DFT results

compound; case; method; remark; result
hydroxylated monoclinic HfO2(-111), with 2.3 terminal OH and 2.3 bridging OH per nm²; "surface Hf atom (bonded to 7 O; 1.9 Å below the adsorbate-free surface's top heavy atom) beside reacted F2 (split into 2 × F (on Hf)), coverage 0.76 per nm²"; PBEsol ΔSCF on r2SCAN+rVV10 geometries; "its lab check passed, but had no case like this; other products may be lower; less sure for a transition metal in a compound"; hafnium 4f7/2 core-electron binding energy shift (ΔCEBE) from the same level in the substrate 0.25 eV
α-cristobalite SiO₂(101) surface with 4.9 single silanol groups per nm²; "Hf atom (in HHfI2S; bonded to S and 2 I, and to 2 O of the surface) of the adsorbed product of the step O-HfI3* + H2S → O-HfI2(SH)* + HI (earlier: HfI4 binds at O-H and loses I as HI), surface coverage 0.61 nm⁻²"; PBEsol ΔSCF on r2SCAN+rVV10 geometries; "not checked against measurements; the product may have lower forms; less sure for a transition metal in a compound"; Hf 4f7/2 CLS relative to Hf coordinated to 4 I in an isolated HfI₄ molecule -0.59 eV
uncovered (0001) face of ruthenium; Hf atom (bonded to 4 O, and to Ru of the surface) of intact adsorbed Hf(OMe)4, surface coverage 0.99 nm⁻²; r2SCAN ΔSCF on r2SCAN+rVV10 geometries; "not checked against measurements; less sure for a transition metal in a compound"; "core-level Hf 4f7/2 binding-energy shift (relative to Hf bonded to 4 O in gaseous Hf(OMe)4, after adding the adsorbate-free surface's work function) -1.26 eV; initial-state part of the Hf 4f7/2 shift (relative to Hf bonded to 4 O in gaseous Hf(OMe)4, after adding the adsorbate-free surface's work function) 1.51 eV; final-state (screening) part of the Hf 4f7/2 shift (relative to Hf bonded to 4 O in gaseous Hf(OMe)4, after adding the adsorbate-free surface's work function) -2.77 eV"
(0001)-oriented α-Al₂O₃ with its surface hydroxylated to 15.3 bridging OH per nm²; "Hf atom (in C3H8HfN; bonded to N, and to 3 O of the surface) of the adsorbed product of the step O-H* + (O)2Hf(NEtMe)2* → (O)3Hf(NEtMe)* + HNEtMe (earlier: Hf(NEtMe)4 binds at O-H and loses NEtMe as HNEtMe, then the grafted group loses NEtMe as HNEtMe to another O-H), surface coverage 0.73 nm⁻²"; PBEsol ΔSCF on r2SCAN+rVV10 geometries; "not checked against measurements; the product may have lower forms; less sure for a transition metal in a compound"; Hf 4f7/2 XPS chemical shift vs. Hf bonded to 4 N in TEMAHf vapor -0.54 eV